Relaxed structures from a DFT study of these cases:
- bis(ethylcyclopentadienyl)ruthenium adsorbed on a full inhibitor layer of aniline (bound by aniline + OH* → C6H6N* + H2O; 4.3 per nm²) on amorphous InGaZnO4 with 6.9 OH per nm²
- the reaction O-H* + Ru(EtCp)2 → O-Ru(EtCp)* + EtCpH (Ru(EtCp)2 = bis(ethylcyclopentadienyl)ruthenium) at a full inhibitor layer of aniline (bound by aniline + OH* → C6H6N* + H2O; 4.3 per nm²) on amorphous InGaZnO4 with 6.9 OH per nm²
- the reaction [C6H5N]H* + Ru(EtCp)2 → [C6H5N]Ru(EtCp)* + EtCpH (Ru(EtCp)2 = bis(ethylcyclopentadienyl)ruthenium) at a full inhibitor layer of aniline (bound by aniline + OH* → C6H6N* + H2O; 4.3 per nm²) on amorphous InGaZnO4 with 6.9 OH per nm²
- bis(ethylcyclopentadienyl)ruthenium adsorbed on a full inhibitor layer of aniline (bound by aniline + OH* → C6H6N* + H2O; 4.3 per nm²), less one molecule per cell, on amorphous InGaZnO4 with 6.9 OH per nm²
- the reaction O-H* + Ru(EtCp)2 → O-Ru(EtCp)* + EtCpH (Ru(EtCp)2 = bis(ethylcyclopentadienyl)ruthenium) at a full inhibitor layer of aniline (bound by aniline + OH* → C6H6N* + H2O; 4.3 per nm²), less one molecule per cell, on amorphous InGaZnO4 with 6.9 OH per nm²
- the reaction [C6H5N]H* + Ru(EtCp)2 → [C6H5N]Ru(EtCp)* + EtCpH (Ru(EtCp)2 = bis(ethylcyclopentadienyl)ruthenium) at a full inhibitor layer of aniline (bound by aniline + OH* → C6H6N* + H2O; 4.3 per nm²), less one molecule per cell, on amorphous InGaZnO4 with 6.9 OH per nm²

They can include metastable forms and reference structures, such as a clean host or a free molecule. Learned potentials proposed many of the starting structures, and made any amorphous part.

A slab (C37Ga12H47In12N5O50RuZn12), relaxed in r2SCAN+rVV10 with the first 49 atoms held:
176
Lattice="10.829 0 0 0.3179 10.7511 0 0 0 32.5" pbc="T T F"
H 6.159 1.301 6.038
H 9.985 6.903 6
O 6.706 1.677 6.732
H 1.831 8.44 6.737
O 10.09 6.826 6.95
O 8.868 9.608 7.05
H 6.772 5.285 7.134
O 2.513 8.651 7.381
H 3.297 10.146 7.561
Zn 3.717 7.121 7.902
Zn 6.086 3.032 8.03
O 6.423 4.947 7.963
O 2.601 5.678 8.016
In 7.698 0.346 8.124
Zn 0.766 6.134 8.088
Ga 9.493 8.29 8.071
O 3.888 10.652 8.162
O 5.386 7.717 8.442
O 4.489 2.702 9.114
O 0.259 7.92 9.051
O 1.716 3.176 9.243
Zn 1.709 9.127 9.236
Ga 4.83 9.322 9.173
O 7.258 2.042 9.269
In 2.622 1.39 9.402
H 9.552 5.044 9.396
O 10.501 5.272 9.447
O 6.345 10.305 9.376
O 8.415 7.617 9.45
In 3.377 4.463 9.578
In 6.727 6.307 9.645
O 9.246 10.389 9.787
O 0.994 0.127 9.881
O 3.435 8.629 10.243
In 5.629 1.426 10.6
O 8.09 4.944 10.619
O 4.987 5.459 10.582
Ga 10.218 0.599 10.681
O 9.913 2.411 10.734
Zn 8.079 2.971 10.749
In 10.23 7.105 10.838
In 7.68 9.351 10.783
In 0.573 3.853 10.89
O 3.678 0.929 11.12
O 2.184 5.177 11.183
Zn 4.381 7.154 11.381
O 6.287 7.765 11.385
O 6.467 2.804 11.964
Zn 2.419 8.977 11.968
O 0.561 8.535 11.808
O 6.569 0.072 11.979
O 10.43 5.545 12.203
O 1.536 2.394 12.252
Zn 5.68 4.581 12.276
Ga 8.708 4.99 12.426
O 8.756 8.304 12.458
O 10.016 0.342 12.558
Ga 2.927 1.25 12.857
O 3.29 7.341 12.916
Ga 7.1 7.529 13.065
Ga 10.275 9.323 13.065
O 8.966 3.338 13.204
O 7.2 5.707 13.208
O 3.085 10.165 13.237
In 2.242 5.416 13.286
In 6.561 1.296 13.588
In 10.778 2.176 13.635
O 4.244 4.643 13.612
O 4.447 1.712 13.907
Zn 4.112 8.58 14.165
O 6.034 8.392 14.263
O 1.56 1.278 14.697
O 1.063 4.027 14.652
H 0.984 7.442 14.7
O 11.052 9.13 14.701
Ga 4.772 3.337 14.754
O 1.294 6.526 14.841
Zn 1.866 10.143 14.837
O 6.634 2.994 14.971
Ga 8.414 3.489 14.991
O 7.777 10.732 14.965
O 9.569 2.137 15.486
O 9.138 5.048 15.58
Ga 6.951 9.225 15.639
H 3.413 5.866 15.782
O 3.245 9.172 15.814
O 8.337 8.073 15.935
Ga 0.278 5.305 15.956
Zn 8.833 0.545 16.164
In 1.783 2.657 16.25
H 3.951 9.671 16.27
Zn 10.28 8.583 16.412
N 3.97 3.33 16.495
H 6.542 1.315 16.652
Ga 8.587 6.421 16.719
C 3.654 5.74 16.829
H 4.377 2.542 17.003
O 10.407 6.763 17.021
N 5.769 9.634 17.06
H 0.02 0.082 17.213
H 2.06 0.093 17.156
C 4.037 4.497 17.321
H 3.19 7.764 17.273
O 0.856 4.146 17.366
N 10.303 10.303 17.381
H 5.411 8.79 17.502
N 1.934 1.003 17.585
C 6.426 1.036 17.692
C 3.533 6.824 17.688
H 7.079 4.835 17.809
N 7.339 5.803 17.95
C 6.111 10.574 18.028
H 7.366 2.82 18.394
C 6.836 1.918 18.687
C 4.37 4.378 18.669
C 10.134 10.338 18.807
C 2.139 0.939 18.931
H 9.819 1.735 18.924
H 7.471 8.277 18.949
C 3.816 6.692 19.04
H 10.158 8.208 19.007
H 2.621 3.032 19.149
H 4.704 3.422 19.057
H 9.598 5.971 19.141
H 2.236 9.552 19.059
C 7.234 6.167 19.286
Ru 0.894 4.163 19.418
C 5.814 10.352 19.38
C 9.78 0.804 19.485
C 4.234 5.464 19.523
C 10.108 9.154 19.535
H 1.237 6.939 19.597
C 2.462 10.456 19.619
C 2.381 2.103 19.691
H 3.708 7.537 19.713
C 7.315 7.501 19.691
H 5.291 9.445 19.657
C 10.291 5.599 19.868
C 6.588 1.653 20.026
H 6.966 4.164 19.985
C 0.773 6.113 20.112
C 7.044 5.199 20.284
C 5.888 0.499 20.357
H 4.478 5.345 20.57
C 10.109 4.463 20.726
H 6.934 2.32 20.806
H 9.226 3.844 20.761
C 9.732 0.823 20.869
C 10.073 9.177 20.923
C 2.753 2.008 21.032
C 7.196 7.844 21.031
C 2.737 10.391 20.967
C 1.363 5.314 21.153
H 7.273 8.887 21.309
H 5.654 0.286 21.393
H 9.7 1.774 21.384
H 10.066 8.24 21.468
H 2.715 9.428 21.467
H 3.043 2.913 21.552
C 0.431 4.319 21.566
H 2.352 5.447 21.568
C 6.925 5.543 21.618
C 10.045 10.39 21.597
C 2.749 0.792 21.69
C 6.996 6.876 22.009
H 0.554 2.36 22.441
H 6.772 4.762 22.357
H 3.003 0.731 22.741
C 0.553 3.408 22.748
H 10.023 10.417 22.68
H 6.905 7.155 23.052
H 1.517 3.579 23.232
H 9.28 3.436 23.302
C 10.253 3.651 23.75
H 10.236 4.692 24.081
H 10.368 3.012 24.628

A slab (C38Ga12H52In12N4O51RuZn12), relaxed in r2SCAN+rVV10 with the first 49 atoms held:
182
Lattice="10.829 0 0 0.3179 10.7511 0 0 0 32.5" pbc="T T F"
H 6.159 1.301 6.038
H 9.985 6.903 6
O 6.706 1.677 6.732
H 1.831 8.44 6.737
O 10.09 6.826 6.95
O 8.868 9.608 7.05
H 6.772 5.285 7.134
O 2.513 8.651 7.381
H 3.297 10.146 7.561
Zn 3.717 7.121 7.902
Zn 6.086 3.032 8.03
O 6.423 4.947 7.963
O 2.601 5.678 8.016
In 7.698 0.346 8.124
Zn 0.766 6.134 8.088
Ga 9.493 8.29 8.071
O 3.888 10.652 8.162
O 5.386 7.717 8.442
O 4.489 2.702 9.114
O 0.259 7.92 9.051
O 1.716 3.176 9.243
Zn 1.709 9.127 9.236
Ga 4.83 9.322 9.173
O 7.258 2.042 9.269
In 2.622 1.39 9.402
H 9.552 5.044 9.396
O 10.501 5.272 9.447
O 6.345 10.305 9.376
O 8.415 7.617 9.45
In 3.377 4.463 9.578
In 6.727 6.307 9.645
O 9.246 10.389 9.787
O 0.994 0.127 9.881
O 3.435 8.629 10.243
In 5.629 1.426 10.6
O 8.09 4.944 10.619
O 4.987 5.459 10.582
Ga 10.218 0.599 10.681
O 9.913 2.411 10.734
Zn 8.079 2.971 10.749
In 10.23 7.105 10.838
In 7.68 9.351 10.783
In 0.573 3.853 10.89
O 3.678 0.929 11.12
O 2.184 5.177 11.183
Zn 4.381 7.154 11.381
O 6.287 7.765 11.385
O 6.467 2.804 11.964
Zn 2.419 8.977 11.968
O 0.559 8.487 11.922
O 6.563 0.066 11.968
O 1.545 2.362 12.131
O 10.401 5.543 12.21
Zn 5.677 4.57 12.291
Ga 8.679 4.988 12.435
O 9.965 0.331 12.524
O 8.752 8.31 12.475
Ga 2.905 1.193 12.868
O 3.313 7.319 12.909
Ga 7.093 7.539 13.073
Ga 10.254 9.34 13.122
O 8.923 3.311 13.184
O 7.173 5.713 13.203
In 2.331 5.418 13.264
O 3.083 10.109 13.31
In 10.745 2.159 13.444
In 6.57 1.262 13.59
O 4.276 4.6 13.671
O 4.461 1.659 13.885
Zn 4.128 8.626 14.145
O 6.035 8.412 14.264
O 1.583 1.29 14.462
O 1.046 4.079 14.511
H 0.987 7.465 14.561
Ga 4.765 3.243 14.786
O 1.348 6.601 14.813
O 10.871 9.451 14.852
O 7.904 10.714 14.902
O 6.641 2.94 14.99
Ga 8.429 3.399 14.996
Zn 1.911 10.245 15.172
O 9.743 2.136 15.417
O 9.096 5.038 15.46
Ga 6.973 9.284 15.626
Ga 0.18 5.346 15.691
Zn 9.228 0.346 15.825
O 3.051 8.774 15.803
H 4.601 5.679 15.945
H 2.56 7.944 15.896
O 8.272 8.016 15.926
In 1.606 2.584 16.062
N 3.776 3.151 16.447
Zn 10.218 8.535 16.526
Ga 8.569 6.362 16.697
H 4.76 9.279 16.739
N 5.62 9.816 16.79
C 4.179 5.532 16.937
O 10.403 6.686 16.93
H 6.854 1.226 16.962
H 4.155 2.343 16.954
O 1.536 0.716 17.062
O 0.637 4.123 17.138
C 3.751 4.272 17.338
H 4.426 7.579 17.513
N 10.117 10.222 17.499
H 11.033 10.666 17.625
H 2.259 0.535 17.68
C 5.25 0.038 17.761
C 6.132 1.134 17.765
C 4.07 6.605 17.818
H 1.119 4.547 17.86
N 7.423 5.817 18.04
H 6.482 6.185 18.019
C 3.203 4.105 18.614
H 8.473 8.411 18.604
H 6.784 2.92 18.744
H 9.77 4.75 18.706
C 9.349 10.375 18.686
C 6.081 2.094 18.765
H 2.008 8.938 18.841
C 4.608 10.729 18.792
H 2.876 3.117 18.92
H 3.946 9.869 18.852
H 9.725 1.624 19.057
C 3.512 6.443 19.076
C 8.526 9.349 19.146
C 7.803 5.393 19.301
C 9.102 0.811 19.421
C 9.074 4.845 19.533
C 3.075 5.184 19.472
H 3.405 7.284 19.749
C 4.248 0.947 19.787
C 5.146 2.007 19.791
C 1.466 9.03 19.771
H 0.686 6.956 20.096
H 5.92 5.882 20.223
H 1.324 0.457 20.265
C 7.786 9.506 20.312
C 6.914 5.476 20.387
C 0.763 7.98 20.432
H 2.631 5.048 20.453
C 1.271 10.227 20.523
H 3.513 0.845 20.578
C 8.376 0.957 20.592
H 5.124 2.759 20.571
H 7.162 8.688 20.655
C 9.438 4.417 20.801
H 10.428 3.995 20.951
C 7.874 10.68 21.046
H 8.433 1.892 21.138
H 5.054 8.073 21.059
C 7.288 5.039 21.649
C 10.948 8.519 21.59
C 0.441 9.911 21.641
Ru 2.29 8.78 21.793
C 8.555 4.51 21.873
C 4.415 8.245 21.911
H 6.978 0.05 21.955
H 9.085 7.608 21.98
H 4.681 10.428 22.267
H 3.593 6.211 22.37
H 10.923 10.61 22.385
H 6.582 5.125 22.468
C 10.037 7.764 22.502
C 3.64 7.264 22.602
C 4.215 9.5 22.558
H 10.447 6.763 22.665
H 8.849 4.177 22.861
H 1.857 1.046 23.176
C 3.309 9.312 23.65
H 3.501 1.345 23.745
C 2.959 7.922 23.672
H 9.283 9.418 23.681
C 9.778 8.456 23.831
C 2.507 1.012 24.053
H 2.295 7.455 24.384
H 10.715 8.64 24.363
H 9.134 7.848 24.468
C 2.867 10.353 24.63
H 2.135 1.726 24.79
H 1.881 10.078 25.014
H 3.545 10.336 25.493

A slab (C38Ga12H52In12N4O51RuZn12), relaxed in r2SCAN+rVV10 with the first 49 atoms held:
182
Lattice="10.829 0 0 0.3179 10.7511 0 0 0 32.5" pbc="T T F"
H 6.159 1.301 6.038
H 9.985 6.903 6
O 6.706 1.677 6.732
H 1.831 8.44 6.737
O 10.09 6.826 6.95
O 8.868 9.608 7.05
H 6.772 5.285 7.134
O 2.513 8.651 7.381
H 3.297 10.146 7.561
Zn 3.717 7.121 7.902
Zn 6.086 3.032 8.03
O 6.423 4.947 7.963
O 2.601 5.678 8.016
In 7.698 0.346 8.124
Zn 0.766 6.134 8.088
Ga 9.493 8.29 8.071
O 3.888 10.652 8.162
O 5.386 7.717 8.442
O 4.489 2.702 9.114
O 0.259 7.92 9.051
O 1.716 3.176 9.243
Zn 1.709 9.127 9.236
Ga 4.83 9.322 9.173
O 7.258 2.042 9.269
In 2.622 1.39 9.402
H 9.552 5.044 9.396
O 10.501 5.272 9.447
O 6.345 10.305 9.376
O 8.415 7.617 9.45
In 3.377 4.463 9.578
In 6.727 6.307 9.645
O 9.246 10.389 9.787
O 0.994 0.127 9.881
O 3.435 8.629 10.243
In 5.629 1.426 10.6
O 8.09 4.944 10.619
O 4.987 5.459 10.582
Ga 10.218 0.599 10.681
O 9.913 2.411 10.734
Zn 8.079 2.971 10.749
In 10.23 7.105 10.838
In 7.68 9.351 10.783
In 0.573 3.853 10.89
O 3.678 0.929 11.12
O 2.184 5.177 11.183
Zn 4.381 7.154 11.381
O 6.287 7.765 11.385
O 6.467 2.804 11.964
Zn 2.419 8.977 11.968
O 0.563 8.501 11.89
O 6.567 0.067 11.979
O 1.538 2.358 12.124
O 10.405 5.54 12.209
Zn 5.68 4.575 12.289
Ga 8.683 4.986 12.439
O 9.957 0.323 12.518
O 8.76 8.311 12.468
Ga 2.898 1.208 12.86
O 3.31 7.326 12.907
Ga 7.105 7.541 13.073
Ga 10.279 9.323 13.113
O 8.907 3.302 13.175
O 7.177 5.716 13.206
In 2.316 5.432 13.27
O 3.068 10.123 13.298
In 10.73 2.157 13.435
In 6.547 1.263 13.6
O 4.278 4.626 13.675
O 4.444 1.675 13.899
Zn 4.133 8.641 14.113
O 6.03 8.429 14.246
O 1.573 1.3 14.454
O 1.011 4.063 14.499
Ga 4.764 3.272 14.786
O 1.363 6.574 14.836
O 10.804 9.563 14.855
O 7.447 0.005 15.037
O 6.632 2.941 15.007
Ga 8.427 3.381 14.993
Zn 1.869 10.249 15.116
H 1.856 7.267 15.309
O 9.718 2.1 15.405
O 9.126 5.01 15.436
Ga 0.209 5.338 15.717
O 3.007 8.78 15.741
Ga 6.968 9.22 15.652
Zn 9.205 0.306 15.808
O 8.304 7.967 15.8
H 4.102 5.801 16.016
In 1.59 2.574 16.054
N 3.774 3.147 16.445
H 3.626 9.132 16.399
Zn 10.254 8.49 16.454
Ga 8.555 6.337 16.627
H 4.143 2.318 16.923
H 6.546 1.045 17.01
C 3.807 5.541 17.03
O 10.379 6.658 16.952
N 5.68 9.395 17.02
O 1.559 0.706 17.058
O 0.629 4.09 17.155
C 3.664 4.206 17.396
H 5.413 8.499 17.413
N 10.122 10.16 17.485
H 3.558 7.57 17.643
H 11.03 10.626 17.591
H 2.208 0.534 17.753
H 6.353 6.151 17.8
C 5.886 0.877 17.855
H 1.082 4.478 17.914
N 7.296 5.794 17.872
C 3.519 6.538 17.96
C 5.514 10.407 17.956
H 8.349 8.419 18.485
H 9.573 4.632 18.603
C 3.236 3.892 18.69
C 9.378 10.297 18.682
H 6.381 2.737 18.79
C 5.792 1.827 18.862
H 3.087 2.853 18.959
C 4.642 10.236 19.045
C 7.598 5.318 19.136
H 4.095 9.301 19.145
C 8.464 9.321 19.078
H 9.916 1.455 19.175
C 3.115 6.227 19.25
C 8.844 4.727 19.403
C 9.222 0.679 19.488
C 2.971 4.892 19.61
H 0.272 6.777 19.732
C 4.221 0.454 20.037
C 4.976 1.618 19.97
H 5.694 5.842 19.996
H 2.886 6.999 19.974
H 1.883 8.926 20.103
C 6.666 5.396 20.185
C 7.717 9.476 20.237
C 11.022 7.507 20.524
H 7.019 8.698 20.527
H 2.623 4.633 20.603
C 8.488 0.82 20.655
C 9.148 4.262 20.672
C 1.044 8.637 20.723
H 4.928 2.36 20.758
H 3.565 0.278 20.881
H 10.126 3.824 20.852
C 7.886 10.6 21.033
H 8.612 1.712 21.257
C 6.978 4.911 21.448
C 10.014 7.545 21.531
H 0.562 0.709 21.597
C 8.224 4.348 21.709
H 9.214 6.83 21.651
H 4.106 8.74 21.715
C 0.568 9.383 21.846
H 7.304 10.726 21.938
H 3.698 5.995 22.106
H 6.24 4.984 22.241
H 5.382 7.687 22.333
C 10.244 8.695 22.343
H 2.225 10.612 22.339
C 1.133 10.682 22.33
Ru 1.123 7.367 22.507
H 1.524 4.464 22.63
C 4.777 8.569 22.56
H 5.455 9.42 22.635
H 8.47 3.986 22.7
C 2.942 6.193 22.851
C 1.798 5.382 23.128
H 9.646 8.997 23.188
C 0.313 0.352 23.704
H 10.064 0.523 23.689
C 2.935 7.313 23.744
C 3.978 8.381 23.843
H 0.793 1.276 24.03
H 3.493 9.322 24.124
C 1.075 5.995 24.196
H 0.838 10.328 24.446
H 10.987 5.63 24.633
C 1.775 7.182 24.573
H 4.664 8.137 24.665
H 1.481 7.87 25.352

A slab (C38Ga12H52In12N4O51RuZn12), relaxed in r2SCAN+rVV10 with the first 49 atoms held:
182
Lattice="10.829 0 0 0.3179 10.7511 0 0 0 32.5" pbc="T T F"
H 6.159 1.301 6.038
H 9.985 6.903 6
O 6.706 1.677 6.732
H 1.831 8.44 6.737
O 10.09 6.826 6.95
O 8.868 9.608 7.05
H 6.772 5.285 7.134
O 2.513 8.651 7.381
H 3.297 10.146 7.561
Zn 3.717 7.121 7.902
Zn 6.086 3.032 8.03
O 6.423 4.947 7.963
O 2.601 5.678 8.016
In 7.698 0.346 8.124
Zn 0.766 6.134 8.088
Ga 9.493 8.29 8.071
O 3.888 10.652 8.162
O 5.386 7.717 8.442
O 4.489 2.702 9.114
O 0.259 7.92 9.051
O 1.716 3.176 9.243
Zn 1.709 9.127 9.236
Ga 4.83 9.322 9.173
O 7.258 2.042 9.269
In 2.622 1.39 9.402
H 9.552 5.044 9.396
O 10.501 5.272 9.447
O 6.345 10.305 9.376
O 8.415 7.617 9.45
In 3.377 4.463 9.578
In 6.727 6.307 9.645
O 9.246 10.389 9.787
O 0.994 0.127 9.881
O 3.435 8.629 10.243
In 5.629 1.426 10.6
O 8.09 4.944 10.619
O 4.987 5.459 10.582
Ga 10.218 0.599 10.681
O 9.913 2.411 10.734
Zn 8.079 2.971 10.749
In 10.23 7.105 10.838
In 7.68 9.351 10.783
In 0.573 3.853 10.89
O 3.678 0.929 11.12
O 2.184 5.177 11.183
Zn 4.381 7.154 11.381
O 6.287 7.765 11.385
O 6.467 2.804 11.964
Zn 2.419 8.977 11.968
O 0.565 8.5 11.886
O 6.568 0.069 11.98
O 1.537 2.359 12.127
O 10.405 5.538 12.209
Zn 5.676 4.573 12.294
Ga 8.683 4.985 12.44
O 9.958 0.323 12.517
O 8.764 8.31 12.463
Ga 2.898 1.211 12.861
O 3.31 7.326 12.907
Ga 7.11 7.539 13.07
Ga 10.282 9.321 13.109
O 8.905 3.299 13.174
O 7.174 5.714 13.204
In 2.314 5.432 13.269
O 3.068 10.126 13.294
In 10.729 2.154 13.437
In 6.542 1.266 13.603
O 4.275 4.625 13.683
O 4.44 1.677 13.908
Zn 4.14 8.642 14.105
O 6.036 8.432 14.237
O 1.573 1.303 14.463
O 1.016 4.063 14.504
Ga 4.755 3.272 14.8
O 1.346 6.582 14.822
O 10.815 9.567 14.847
O 7.436 0.007 15.045
O 6.626 2.947 15.015
Ga 8.425 3.384 14.992
Zn 1.879 10.248 15.108
H 1.845 7.268 15.296
O 9.711 2.1 15.401
O 9.118 5.022 15.414
Ga 6.976 9.206 15.648
Ga 0.202 5.336 15.712
O 3.031 8.797 15.738
Zn 9.196 0.309 15.808
O 8.323 7.962 15.765
H 4.054 5.805 16.015
In 1.579 2.573 16.066
Zn 10.26 8.493 16.435
H 3.665 9.136 16.391
N 3.765 3.156 16.467
Ga 8.559 6.343 16.618
O 10.382 6.663 16.947
H 6.46 1.02 16.979
H 4.131 2.331 16.954
C 3.736 5.553 17.026
N 5.709 9.318 17.039
O 1.566 0.712 17.076
O 0.578 4.074 17.141
C 3.621 4.219 17.409
H 5.494 8.409 17.435
N 10.134 10.16 17.471
H 3.402 7.585 17.586
H 11.042 10.628 17.566
H 6.338 5.812 17.675
H 2.208 0.545 17.777
C 5.835 0.825 17.846
N 7.325 5.814 17.892
C 3.38 6.559 17.922
H 0.95 4.443 17.95
C 5.536 10.32 17.981
H 8.483 8.361 18.579
H 6.255 2.72 18.745
C 3.179 3.917 18.703
C 9.404 10.303 18.678
C 5.719 1.781 18.845
H 3.072 2.88 18.998
H 9.739 5.687 19.014
H 9.842 1.525 19.074
C 8.562 9.29 19.135
C 4.724 10.106 19.108
C 7.602 5.479 19.206
C 2.933 6.261 19.2
H 4.243 9.14 19.243
C 9.199 0.726 19.432
C 2.843 4.928 19.591
C 8.923 5.437 19.685
H 5.537 5.204 19.754
H 2.651 7.047 19.892
C 4.951 1.541 19.981
C 4.281 0.329 20.09
C 6.565 5.175 20.105
H 0.38 7.638 20.114
H 2.101 9.712 20.192
C 7.842 9.446 20.312
C 8.481 0.876 20.608
H 2.492 4.673 20.584
H 1.473 1.683 20.706
H 7.205 8.636 20.652
H 4.886 2.286 20.765
C 0.494 8.34 20.927
H 3.681 0.113 20.965
C 9.186 5.101 21.005
C 1.404 9.44 20.971
C 7.956 10.614 21.053
H 8.559 1.804 21.166
C 6.843 4.836 21.421
H 10.216 5.093 21.35
C 1.19 1.87 21.746
H 4.047 6.449 21.666
H 0.118 2.071 21.761
C 8.154 4.794 21.887
H 5.171 8.967 22.008
H 7.382 10.743 21.964
H 1.715 2.766 22.087
H 6.021 4.61 22.094
C 10.538 8.37 22.114
C 1.188 10.158 22.192
H 9.743 7.683 22.36
H 2.628 0.536 22.64
C 1.543 0.672 22.629
C 3.541 6.763 22.567
Ru 1.812 8.115 22.673
H 8.366 4.536 22.918
H 1.977 5.184 22.89
C 10.962 9.488 22.888
C 5.069 8.804 23.085
C 2.46 6.093 23.215
H 6.59 7.256 23.153
C 3.9 7.909 23.344
H 7.214 8.878 23.458
H 4.885 9.784 23.535
C 6.369 8.21 23.636
H 1.258 0.877 23.665
H 10.552 9.797 23.838
C 2.14 6.824 24.399
C 3.03 7.938 24.477
H 6.291 8.033 24.71
H 1.372 6.57 25.112
H 3.053 8.677 25.265

A slab (C24Ga12H34In12N4O51Zn12), relaxed in r2SCAN+rVV10 with the first 49 atoms held:
149
Lattice="10.829 0 0 0.3179 10.7511 0 0 0 30" pbc="T T F"
H 6.159 1.301 6.038
H 9.985 6.903 6
O 6.706 1.677 6.732
H 1.831 8.44 6.737
O 10.09 6.826 6.95
O 8.868 9.608 7.05
H 6.772 5.285 7.134
O 2.513 8.651 7.381
H 3.297 10.146 7.561
Zn 3.717 7.121 7.902
Zn 6.086 3.032 8.03
O 6.423 4.947 7.963
O 2.601 5.678 8.016
In 7.698 0.346 8.124
Zn 0.766 6.134 8.088
Ga 9.493 8.29 8.071
O 3.888 10.652 8.162
O 5.386 7.717 8.442
O 4.489 2.702 9.114
O 0.259 7.92 9.051
O 1.716 3.176 9.243
Zn 1.709 9.127 9.236
Ga 4.83 9.322 9.173
O 7.258 2.042 9.269
In 2.622 1.39 9.402
H 9.552 5.044 9.396
O 10.501 5.272 9.447
O 6.345 10.305 9.376
O 8.415 7.617 9.45
In 3.377 4.463 9.578
In 6.727 6.307 9.645
O 9.246 10.389 9.787
O 0.994 0.127 9.881
O 3.435 8.629 10.243
In 5.629 1.426 10.6
O 8.09 4.944 10.619
O 4.987 5.459 10.582
Ga 10.218 0.599 10.681
O 9.913 2.411 10.734
Zn 8.079 2.971 10.749
In 10.23 7.105 10.838
In 7.68 9.351 10.783
In 0.573 3.853 10.89
O 3.678 0.929 11.12
O 2.184 5.177 11.183
Zn 4.381 7.154 11.381
O 6.287 7.765 11.385
O 6.467 2.804 11.964
Zn 2.419 8.977 11.968
O 0.566 8.502 11.882
O 6.564 0.067 11.982
O 1.536 2.358 12.126
O 10.407 5.539 12.209
Zn 5.677 4.575 12.295
Ga 8.684 4.986 12.439
O 9.955 0.322 12.515
O 8.764 8.309 12.46
Ga 2.897 1.211 12.863
O 3.306 7.325 12.904
Ga 7.111 7.541 13.073
Ga 10.283 9.32 13.105
O 8.905 3.298 13.168
O 7.176 5.716 13.203
In 2.313 5.431 13.267
O 3.075 10.123 13.297
In 10.727 2.149 13.435
In 6.532 1.266 13.605
O 4.277 4.635 13.689
O 4.433 1.688 13.915
Zn 4.136 8.632 14.109
O 6.03 8.426 14.24
O 1.571 1.297 14.458
O 1.022 4.059 14.503
Ga 4.758 3.285 14.807
O 1.342 6.578 14.819
O 10.822 9.565 14.839
O 6.626 2.948 15.013
Ga 8.424 3.38 14.985
O 7.424 0.009 15.051
Zn 1.888 10.241 15.108
H 1.839 7.268 15.29
O 9.707 2.093 15.395
O 9.121 5.017 15.401
Ga 0.201 5.329 15.71
O 8.329 7.97 15.733
O 3.023 8.77 15.743
Ga 6.97 9.204 15.651
Zn 9.188 0.304 15.803
In 1.596 2.572 16.057
H 3.935 5.836 16.078
Zn 10.265 8.484 16.419
H 3.652 9.102 16.404
N 3.78 3.163 16.482
Ga 8.55 6.349 16.586
O 10.37 6.656 16.936
H 6.48 1.001 17.023
H 4.147 2.333 16.958
N 5.708 9.307 17.049
O 1.595 0.704 17.053
O 0.582 4.064 17.134
C 3.639 5.549 17.085
C 3.602 4.203 17.444
H 5.473 8.395 17.425
N 10.161 10.154 17.45
H 11.072 10.622 17.51
H 6.292 5.911 17.593
H 3.187 7.55 17.675
H 2.189 0.539 17.795
N 7.273 5.843 17.821
C 5.866 0.794 17.894
H 0.938 4.433 17.951
C 3.225 6.518 17.997
C 5.558 10.292 18.015
H 8.578 8.349 18.646
C 3.197 3.856 18.739
C 9.488 10.299 18.691
H 6.31 2.67 18.825
C 5.771 1.731 18.914
H 9.919 1.534 19.03
H 3.162 2.81 19.019
H 9.659 5.502 18.963
C 7.511 5.439 19.124
C 4.757 10.065 19.148
C 8.68 9.28 19.195
C 2.805 6.171 19.273
H 4.264 9.104 19.262
C 9.309 0.728 19.43
C 2.807 4.83 19.646
H 5.428 5.306 19.641
C 8.818 5.279 19.611
C 6.444 5.179 19.998
H 2.465 6.933 19.963
C 5.016 1.476 20.054
C 4.334 0.27 20.151
C 8.021 9.437 20.408
C 8.657 0.877 20.645
H 2.488 4.535 20.639
H 7.401 8.63 20.781
H 4.971 2.209 20.851
C 9.036 4.862 20.915
H 3.734 0.051 21.029
C 8.166 10.61 21.139
H 8.762 1.806 21.194
C 6.677 4.761 21.299
H 10.056 4.752 21.268
C 7.974 4.593 21.773
H 5.832 4.569 21.952
H 7.647 10.735 22.081
H 8.153 4.266 22.789
